Simulation summary

Q: What does HSE06@PBE give for a (0001)-oriented surface of beta-Si₃N₄ (4.4 Å slab)?
A: The ionization potential (IP) is 6.74 eV.